the gas-phase dissociative ionization e⁻ + PH(NMe2) → P(NMe2) + H⁺ + 2 e⁻ / B2GP-PLYP-D3(BJ)//ωB97X-D3(BJ) (remark: not checked against measurements) / thermochemical threshold energy at 0 K: 16.69 eV
the gas-phase ion-pair formation e⁻ + BiF → Bi⁺ + F⁻ + e⁻ / B2GP-PLYP-D3(BJ)//ωB97X-D3(BJ) (remark: not checked against measurements; an atom's spin-orbit lowering may be too small) / thermochemical threshold energy at 0 K: 7.79 eV
gas-phase ion-pair formation e⁻ + 4-NCC6H4NH2 → C7H4N⁺ (SMILES N#Cc1cc[c]cc1) + NH2⁻ + e⁻, parent molecule: 4-aminobenzonitrile / PBE0-D3(BJ)//ωB97X-D3(BJ) (remark: not checked against measurements) / thermochemical threshold energy at 0 K: 12.89 eV
the gas-phase ion-pair formation e⁻ + GeHMe2 → GeMe2⁺ + H⁻ + e⁻ / r2SCAN-D4//ωB97X-D3(BJ) (remark: not checked against measurements) / thermochemical threshold energy at 0 K: 9.47 eV
the gas-phase dissociative ionization e⁻ + MoCl5(SMe2) → MoCl4(SMe2) + Cl⁺ + 2 e⁻ / PBE0-D3(BJ)//ωB97X-D3(BJ) (remark: not checked against measurements) / thermochemical threshold energy at 0 K: 14.72 eV
gas-phase negative-ion formation process PtF + e⁻ → F⁻ + Pt / B2GP-PLYP-D3(BJ)//ωB97X-D3(BJ) (remark: not checked against measurements; a ground state's spin is unsure) / thermochemical threshold energy at 0 K: 0.07 eV
ionizing electron–PH(SiH3) collision producing PH + SiH3⁺ + 2e in the gas phase / B2GP-PLYP-D3(BJ)//ωB97X-D3(BJ) (remark: not checked against measurements) / thermochemical threshold energy at 0 K: 10.79 eV
gas-phase DEA channel Nb(OH)3 + e⁻ → Nb(OH)2 + OH⁻ / r2SCAN-D4//ωB97X-D3(BJ) (remark: not checked against measurements; a ground state's spin is unsure) / thermochemical threshold energy at 0 K: 2.61 eV
dipolar dissociation (DD) channel e⁻ + TeH(NCO) → [NCO]⁻ + [TeH]⁺ + e⁻ (gas phase) / B2GP-PLYP-D3(BJ)//ωB97X-D3(BJ) (remark: not checked against measurements) / thermochemical threshold energy at 0 K: 7.89 eV
gas-phase ion-pair formation e⁻ + ZnCl(NEt2) → ZnCl⁻ + NEt2⁺ (rearranged) + e⁻ / r2SCAN-D4//ωB97X-D3(BJ) (remark: not checked against measurements) / thermochemical threshold energy at 0 K: 6.00 eV
SeF3⁺ formation from gas-phase SeOF3 (e⁻ + SeOF3 → SeF3⁺ + O + 2e⁻) / r2SCAN-D4//ωB97X-D3(BJ) (remark: not checked against measurements) / thermochemical threshold energy at 0 K: 11.80 eV
gas-phase dissociative ionization e⁻ + SnMe3(SiCl3) → SnMe3⁺ + SiCl3 + 2 e⁻ / r2SCAN-D4//ωB97X-D3(BJ) (remark: not checked against measurements) / thermochemical threshold energy at 0 K: 9.17 eV
gas-phase dissociative attachment (e + ZrCl4(AsH3) → AsH3 + ZrCl4⁻) / PBE0-D3(BJ)//ωB97X-D3(BJ) (remark: not checked against measurements) / thermochemical threshold energy at 0 K: -1.25 eV
gas-phase dissociative ionization e⁻ + Zr(NH2)2(NMe2) → Zr(NH2)(NMe2)⁺ + NH2 + 2 e⁻ / r2SCAN-D4//ωB97X-D3(BJ) (remark: not checked against measurements) / thermochemical threshold energy at 0 K: 9.98 eV
reaction In(NH3)(g) + e⁻ → In⁺(g) + NH3(g) + 2e⁻ / r2SCAN-D4//ωB97X-D3(BJ) (remark: not checked against measurements) / thermochemical threshold energy at 0 K: 6.23 eV
reaction PbS2(g) + e⁻ → PbS⁺(g) + S⁻(g) + e⁻ / ωB97M-V//ωB97X-D3(BJ) (remark: not checked against measurements) / thermochemical threshold energy at 0 K: 8.39 eV
gas-phase DEA reaction SbOCl + e⁻ → SbCl + O⁻ / B2GP-PLYP-D3(BJ)//ωB97X-D3(BJ) (remark: not checked against measurements) / thermochemical threshold energy at 0 K: 3.15 eV
electron-induced loss of a singly charged fluorine cation from gas-phase SOF4 leaving neutral SOF3 and 2 free electrons / ωB97M-V//ωB97X-D3(BJ) (remark: not checked against measurements) / thermochemical threshold energy at 0 K: 21.11 eV
reaction GaH2(OH)(g) + e⁻ → GaH(OH)⁺(g) + H⁻(g) + e⁻ / CCSD(T)//ωB97X-D3(BJ) (remark: not checked against measurements) / thermochemical threshold energy at 0 K: 9.93 eV
gas-phase dissociative ionization e⁻ + AlMe(OMe) → Al(OMe) + CH3⁺ + 2 e⁻ / B2GP-PLYP-D3(BJ)//ωB97X-D3(BJ) (remark: not checked against measurements) / thermochemical threshold energy at 0 K: 11.13 eV
gas-phase dissociative electron attachment e⁻ + InMe2F → InMe2 + F⁻ / CCSD(T)//ωB97X-D3(BJ) (remark: not checked against measurements) / thermochemical threshold energy at 0 K: 1.91 eV
gas-phase DEA reaction e⁻ + Co2(CO)8 → Co(CO)4⁻ + Co(CO)4 / r2SCAN-D4//ωB97X-D3(BJ) (remark: not checked against measurements) / thermochemical threshold energy at 0 K: -1.72 eV
dissociative attachment of a free electron to AsF4 (gas phase, products AsF3⁻ and F) / ωB97M-V//ωB97X-D3(BJ) (remark: not checked against measurements) / thermochemical threshold energy at 0 K: 0.78 eV
SnCl3(OH2)⁺ formation from gas-phase SnCl4(OH2) (e⁻ + SnCl4(OH2) → SnCl3(OH2)⁺ + Cl + 2e⁻) / PBE0-D3(BJ)//ωB97X-D3(BJ) (remark: not checked against measurements) / thermochemical threshold energy at 0 K: 10.79 eV
the gas-phase dissociative electron attachment e⁻ + RuCp(SiH3)(CO) → RuCp(CO) + SiH3⁻ / B2GP-PLYP-D3(BJ)//ωB97X-D3(BJ) (remark: not checked against measurements) / thermochemical threshold energy at 0 K: 2.59 eV
SiS⁺ formation from gas-phase SiS2 (e⁻ + SiS2 → SiS⁺ + S + 2e⁻) / PBE0-D3(BJ)//ωB97X-D3(BJ) (remark: not checked against measurements) / thermochemical threshold energy at 0 K: 13.84 eV
the gas-phase dissociative electron attachment e⁻ + AlCl3(NH3) → AlCl2(NH3) + Cl⁻ / r2SCAN-D4//ωB97X-D3(BJ) (remark: not checked against measurements) / thermochemical threshold energy at 0 K: 1.68 eV
AlH(SH)⁺ formation from gas-phase AlH2(SH) (e⁻ + AlH2(SH) → AlH(SH)⁺ + H + 2e⁻) / r2SCAN-D4//ωB97X-D3(BJ) (remark: not checked against measurements) / thermochemical threshold energy at 0 K: 10.67 eV
reaction Ca(OH)(g) + e⁻ → Ca⁺(g) + OH(g) + 2e⁻ / r2SCAN-D4//ωB97X-D3(BJ) (remark: not checked against measurements) / thermochemical threshold energy at 0 K: 10.20 eV
the gas-phase dissociative electron attachment e⁻ + Zr(iPr)(OMe)3 → Zr(iPr)(OMe)2 + OCH3⁻ / B2GP-PLYP-D3(BJ)//ωB97X-D3(BJ) (remark: not checked against measurements) / thermochemical threshold energy at 0 K: 3.67 eV
gas-phase dissociative electron attachment e⁻ + B(vinyl) → B⁻ + C2H3 / ωB97M-V//ωB97X-D3(BJ) (remark: not checked against measurements) / thermochemical threshold energy at 0 K: 4.03 eV
SiH(AsH3)⁺ formation from gas-phase SiH2(AsH3) (e⁻ + SiH2(AsH3) → SiH(AsH3)⁺ + H + 2e⁻) / PBE0-D3(BJ)//ωB97X-D3(BJ) (remark: not checked against measurements) / thermochemical threshold energy at 0 K: 10.06 eV